{"compound": "aluminium antimonide (AlSb)", "space_group": "F-43m", "system": "recoiling Sb atom, single 13.1 eV recoil event, 4 Al nearest neighbours, 144-atom supercell at 0 K, initial velocity ~3° from [100] and 52° from the vector to one of those neighbours, aimed to miss the Al atom 4.7 Å ahead by 2.0 Å", "method": "RPBE on r2SCAN geometries", "remark": "not checked against measurements", "stored defect energy after relaxation [eV]": 6.72}
{"compound": "molybdenum(IV) sulfide (MoS2)", "system": "recoiling Mo atom, 2H polytype, 6-fold S-coordinated, 150-atom supercell at 0 K, r2SCAN+rVV10 lattice constants, recoil along [-1 0.5 0.5 0.29], 24° from the nearest bond direction, impact parameter 1.0 Å to the S atom 2.2 Å ahead, single trajectory at a 20.6 eV recoil", "method": "RPBE on r2SCAN geometries", "remark": "not checked against measurements; run without spin, though a magnetic state lies lower", "stored defect energy after relaxation [eV]": 8.51}